DFT results

Q: What does PW6B95-D3(BJ)//ωB97X-D3(BJ) give for the reactant complex of the gas-phase oxidative addition Rh(acac)(CO) + SiH2Cl2 → Rh(SiH2Cl)(acac)Cl(CO) (singlet; acac: acetylacetonate) (remark: not checked against measurements)?
A: The 298 K enthalpy referenced to the isolated reactants is -83.9 kJ mol⁻¹.

Q: What does ωB97M-V//ωB97X-D3(BJ) give for the product complex of the gas-phase ligand exchange WO2Cl2 + Al(CH3)3 → WO2(CH3)Cl + Al(CH3)2Cl (singlet) (remark: not checked against measurements)?
A: The 298 K enthalpy referenced to the isolated reactants is -163.9 kJ mol⁻¹.

Task: estimate the r2SCAN-D4//ωB97X-D3(BJ) result for the association complex formed by RhCl(PF3)2 and Zn(C2H5)2 in the gas phase before they exchange ligands to yield Rh(C2H5)(PF3)2 and Zn(C2H5)Cl (2S+1 = 1) (remark: not checked against measurements).
Answer: 298 K enthalpy referenced to the isolated reactants -89.8 kJ mol⁻¹

Q: What does PW6B95-D3(BJ)//ωB97X-D3(BJ) give for the reactant complex of the gas-phase reaction HfCpCl3 + Si(OCH3)(OSiH3)3 → Hf(CH3O)Cl3 + Si(OSiH3)3(cyclo[CHCHCHCHCH]) (singlet; second reactant: a molecular model of a methoxy group; surface modeled: silica) (remark: not checked against measurements)?
A: The 298 K enthalpy referenced to the isolated reactants is -40.1 kJ mol⁻¹.

Task: estimate the r2SCAN-D4//ωB97X-D3(BJ) result for the MoO2F···SiH3F product complex formed by gas-phase abstraction from MoO2F2 by SiH3 (multiplicity = 2) (remark: not checked against measurements).
Answer: 298 K enthalpy referenced to the isolated reactants -87.2 kJ mol⁻¹

Task: estimate the PW6B95-D3(BJ)//ωB97X-D3(BJ) result for an intermediate in the gas-phase ligand metathesis WF6 + AlH3 → WHF5 + AlH2F (in the singlet state, with the new bonds and those yet to be cleaved) (remark: not checked against measurements).
Answer: 298 K enthalpy referenced to the isolated reactants -82.2 kJ mol⁻¹

Task: estimate the ωB97M-V//ωB97X-D3(BJ) result for the product complex of the gas-phase reaction Hf(CH3O)(MeCp)2(CH3) + C6H5OH → Hf(OC6H5)(MeCp)2(CH3) + CH3OH (singlet; second reactant: a molecular model of a phenolic hydroxyl; surface modeled: an oxidised carbon mask, or a resist) (remark: not checked against measurements).
Answer: 298 K enthalpy referenced to the isolated reactants -47.1 kJ mol⁻¹

Task: estimate the PBE0-D3(BJ)//ωB97X-D3(BJ) result for the reactant complex of the gas-phase reaction Si(CH3)3(N(CH3)2) + HOSiH2OSiH2OH → Si(CH3)3(OSiH2OSiH2OH) + HN(CH3)2 (singlet; second reactant: a molecular model of a pair of neighbouring silanols; surface modeled: silica) (remark: not checked against measurements).
Answer: 298 K enthalpy referenced to the isolated reactants -52.8 kJ mol⁻¹

Q: What does PBE0-D3(BJ)//ωB97X-D3(BJ) give for the AlH(CH3)Cl···BH2CH3 product complex formed by gas-phase ligand exchange between Al(CH3)2Cl and BH3 (2S+1 = 1) (remark: not checked against measurements)?
A: The 298 K enthalpy referenced to the isolated reactants is -158.9 kJ mol⁻¹.

Task: estimate the ωB97M-V//ωB97X-D3(BJ) result for an intermediate of the gas-phase ligand exchange Rh(Me-amd)(CO)2 + AlH3 → RhH(CO)2 + AlH2(Me-amd) (singlet, with both the old and the new bonds; Me-amd: N,N'-dimethylacetamidinate) (remark: not checked against measurements).
Answer: 298 K enthalpy referenced to the isolated reactants -209.7 kJ mol⁻¹

Task: estimate the PW6B95-D3(BJ)//ωB97X-D3(BJ) result for the reactant complex of the gas-phase oxidative addition RhCp + SiH2Cl2 → Rh(SiH2Cl)CpCl (2S+1 = 3) (remark: not checked against measurements).
Answer: 298 K enthalpy referenced to the isolated reactants -125.7 kJ mol⁻¹

Q: What does PBE0-D3(BJ)//ωB97X-D3(BJ) give for the product complex of the gas-phase ligand exchange MoF5 + SiH2Cl2 → MoClF4 + SiH2ClF (doublet) (remark: not checked against measurements)?
A: The 298 K enthalpy referenced to the isolated reactants is -66.3 kJ mol⁻¹.

Task: estimate the ωB97M-V//ωB97X-D3(BJ) result for the reactant complex of the gas-phase reaction Hf(CH3O)3Cp + Si(OH)(NH2)3 → Hf(OSi(NH2)3)(CH3O)3 + CpH (singlet; second reactant: a molecular model of a silanol on nitride; surface modeled: silicon nitride) (remark: not checked against measurements).
Answer: 298 K enthalpy referenced to the isolated reactants -69.3 kJ mol⁻¹

Task: estimate the PW6B95-D3(BJ)//ωB97X-D3(BJ) result for the association complex formed by In(CH3)3 and Zn(C2H5)2 in the gas phase before they exchange ligands to yield In(C2H5)(CH3)2 and Zn(C2H5)(CH3) (2S+1 = 1) (remark: not checked against measurements).
Answer: 298 K enthalpy referenced to the isolated reactants -28.5 kJ mol⁻¹

Task: estimate the PBE0-D3(BJ)//ωB97X-D3(BJ) result for the reactant complex of the gas-phase ligand exchange AlCl3 + SiH(CH3)3 → AlHCl2 + SiCl(CH3)3 (singlet) (remark: not checked against measurements).
Answer: 298 K enthalpy referenced to the isolated reactants -65.0 kJ mol⁻¹

Q: What does PBE0-D3(BJ)//ωB97X-D3(BJ) give for the MoO2(CH3)Cl···Al(CH3)2Cl product complex formed by gas-phase ligand exchange between MoO2Cl2 and Al(CH3)3 (2S+1 = 1) (remark: not checked against measurements)?
A: The 298 K enthalpy referenced to the isolated reactants is -146.7 kJ mol⁻¹.

Task: estimate the r2SCAN-D4//ωB97X-D3(BJ) result for an intermediate in the gas-phase ligand metathesis NbBr5 + Al(CH3)2Cl → NbBr4Cl + Al(CH3)2Br (in the singlet state, with the new bonds and those yet to be cleaved) (remark: not checked against measurements).
Answer: 298 K enthalpy referenced to the isolated reactants -81.0 kJ mol⁻¹

Q: What does ωB97M-V//ωB97X-D3(BJ) give for the Mo(CO)5···SiH2Cl2 precursor complex on the gas-phase oxidative-addition pathway to Mo(SiH2Cl)Cl(CO)5 (2S+1 = 1) (remark: not checked against measurements)?
A: The 298 K enthalpy referenced to the isolated reactants is -85.5 kJ mol⁻¹.

Task: estimate the r2SCAN-D4//ωB97X-D3(BJ) result for the NiHCl···AlH2Cl product complex formed by gas-phase ligand exchange between NiCl2 and AlH3 (2S+1 = 3) (remark: not checked against measurements).
Answer: 298 K enthalpy referenced to the isolated reactants -191.3 kJ mol⁻¹

Q: What does PW6B95-D3(BJ)//ωB97X-D3(BJ) give for the reactant complex of the gas-phase reaction Ru(C2H5)Cp(CO)2 + SiF(OSiH3)3 → RuCpF(CO)2 + Si(OSiH3)3(CH2CH3) (singlet; second reactant: a molecular model of a fluoride; surface modeled: silica) (remark: not checked against measurements)?
A: The 298 K enthalpy referenced to the isolated reactants is -28.3 kJ mol⁻¹.

Task: estimate the PBE0-D3(BJ)//ωB97X-D3(BJ) result for the product complex of the gas-phase protolysis Cu(iPr-amd) + HCOOH → Cu(HCOO) + HiPr-amd (singlet; HiPr-amd: N,N'-diisopropylacetamidine, iPr-amd: N,N'-diisopropylacetamidinate) (remark: not checked against measurements).
Answer: 298 K enthalpy referenced to the isolated reactants -240.0 kJ mol⁻¹

Q: What does r2SCAN-D4//ωB97X-D3(BJ) give for an intermediate of the gas-phase ligand exchange NbF5 + Al(N(CH3)2)3 → Nb(N(CH3)2)F4 + Al(N(CH3)2)2F (in the singlet state, with the new bonds and those yet to be cleaved) (remark: not checked against measurements)?
A: The 298 K enthalpy referenced to the isolated reactants is -172.2 kJ mol⁻¹.

Q: What does PW6B95-D3(BJ)//ωB97X-D3(BJ) give for an intermediate of the gas-phase ligand exchange CuCl + AlH3 → CuH + AlH2Cl (singlet, with both the old and the new bonds, off the path) (remark: not checked against measurements)?
A: The 298 K enthalpy referenced to the isolated reactants is -183.1 kJ mol⁻¹.

Task: estimate the r2SCAN-D4//ωB97X-D3(BJ) result for the reactant complex of the gas-phase reaction Hf(CH3O)3Cp + C6H5OH → Hf(OC6H5)(CH3O)2Cp + CH3OH (singlet; second reactant: a molecular model of a phenolic hydroxyl; surface modeled: an oxidised carbon mask, or a resist) (remark: not checked against measurements).
Answer: 298 K enthalpy referenced to the isolated reactants -41.5 kJ mol⁻¹